{"formula": "Rb2Li2SnO4", "sg": "#12", "xc": "PBEsol", "formation energy from the elements [eV atom⁻¹]": -1.72}
{"formula": "InGaPAs", "sg": "Pmm2", "xc": "PBEsol", "formation energy from the elements [eV atom⁻¹]": -0.25}